Computed values

When an O vacancy with added 2 F (charge 0; 5.5 Å into the amorphous In2O3 from the interface; nearest its centre are In at 1.3 Å, F at 1.4 Å and O at 2.1 Å) in a stack of amorphous HfO₂/amorphous In₂O₃ heterostructure is calculated with PBEsol on HSE06 geometries (remark: atoms' shifts narrowly missed their lab check; one small model of the interface; includes a wider rearrangement of the stack), the defect-induced In 3d BE shift in the initial-state approximation (one atom, 1.3 Å from the defect center) is 0.17 eV, the defect-induced O 1s BE shift in the initial-state approximation (one atom, 2.1 Å from the defect center) is -0.12 eV, the defect-induced O 1s BE shift in the initial-state approximation (one atom, 2.3 Å from the defect center) is 0.06 eV, the defect-induced In 3d BE shift in the initial-state approximation (one atom, 2.8 Å from the defect center) is 0.08 eV, the defect-induced O 1s BE shift in the initial-state approximation (one atom, 2.8 Å from the defect center) is 0.22 eV and the defect-induced In 3d BE shift in the initial-state approximation (one atom, 3.2 Å from the defect center) is 0.04 eV. We ran PBEsol on HSE06 geometries on an O vacancy (charge 0; 1.9 Å into the amorphous HfO2 from the interface; nearest its centre are O at 1.0 Å, Hf at 2.3 Å and Hf at 2.3 Å) in a stack of amorphous HfO₂/amorphous InGaZnO₄ heterostructure (remark: atoms' shifts narrowly missed their lab check; one small model of the interface; includes a wider rearrangement of the stack; atoms move off their sites; the carrier is trapped on other atoms nearby) and found that its defect-induced In 3d BE shift in the initial-state approximation (one atom, 2.8 Å from the defect center) is -0.46 eV, its defect-induced O 1s BE shift in the initial-state approximation (one atom, 2.9 Å from the defect center) is -0.09 eV, its defect-induced O 1s BE shift in the initial-state approximation (one atom, 3.0 Å from the defect center) is 0.03 eV, its defect-induced O 1s BE shift in the initial-state approximation (one atom, 3.1 Å from the defect center) is -0.16 eV, its defect-induced O 1s BE shift in the initial-state approximation (one atom, 3.2 Å from the defect center) is 0.11 eV and its defect-induced O 1s BE shift in the initial-state approximation (one atom, 3.3 Å from the defect center) is -0.02 eV. When a Ga vacancy with added 2 H (charge -1; 2.9 Å into the amorphous InGa3Zn2O8 from the interface; nearest its centre are H at 1.0 Å, H at 1.1 Å and O at 1.7 Å) in a stack of amorphous HfO₂/amorphous InGa₃Zn₂O₈ heterostructure is calculated with PBEsol on HSE06 geometries (remark: atoms' shifts narrowly missed their lab check; one small model of the interface; includes a wider rearrangement of the stack), the initial-state In 3d core-electron binding energy shift (ΔCEBE) induced by the defect on one atom lying 3.5 Å from its centre, the higher in value of 2 classes at that radius is -0.08 eV, the defect-induced Ga 2p BE shift in the initial-state approximation (one atom, 3.5 Å from the defect center) is 0.11 eV, the defect-induced O 1s BE shift in the initial-state approximation (one atom, 3.6 Å from the defect center) is 0.06 eV, the defect-induced Zn 2p BE shift in the initial-state approximation (one atom, 3.6 Å from the defect center) is -0.21 eV, the defect-induced O 1s BE shift in the initial-state approximation (one atom, 3.8 Å from the defect center) is 0.12 eV and the defect-induced O 1s BE shift in the initial-state approximation (one atom, 3.9 Å from the defect center) is -0.39 eV.